Calculated properties

C15 YRh2(110)/cubic TiN(100) stack | r2SCAN+rVV10 | work of separation (WoS) 2.42 J/m^2 | minimum distance across the interface d_min 2.07 Å | ΔΦ (film relative to the substrate) 1.36 eV
W(110) on rhombohedral trifluoride-type AlF3(11−20) | r2SCAN+rVV10 (remark: this method failed a lab check: a work of adhesion's change between two substrates) | interfacial cleavage energy 0.640 J/m^2 | Wad (capped at 2γ_metal) 0.638 J/m^2 | Young–Dupré contact angle 147 °
LaOCl/HfNCl vdW heterojunction | r2SCAN+rVV10 with HSE06 band edges | barrier height for electrons going from the bottom layer to the top layer 1.95 eV
rhombohedral RbTmS2(0001)/cubic GaAs(111)B stack | r2SCAN+rVV10 | work of separation (WoS) 0.602 J/m^2 | minimum distance across the interface d_min 2.23 Å | interface dipole potential step ΔV -4.87 eV
AlRu/Al2O3 | r2SCAN (remark: a learned potential made the glass) | work function of the metal surface exposed by separating the interface 4.15 eV | work per unit area to separate the interface without relaxation 1.89 J/m^2
P6222 NbSi2(0001) on Fm-3m Rb2PtCl6(111) | r2SCAN+rVV10 with HSE06 band edges (remark: this method failed a lab check: a barrier's change between two metals on one substrate) | ΦBn 1.32 eV | ΦBp 1.70 eV
Fm-3m Ag(111) on Cmcm La3TaO7(110) | r2SCAN+rVV10 with HSE06 band edges (remark: this method failed a lab check: a barrier's change between two metals on one substrate) | ΦBn 2.56 eV | ΦBp 2.37 eV
tetragonal CuAl2(101)/orthorhombic BiTi8O7(010) stack | r2SCAN+rVV10 | work of separation (WoS) 1.64 J/m^2 | minimum distance across the interface d_min 2.76 Å | ΔΦ (film relative to the substrate) 1.43 eV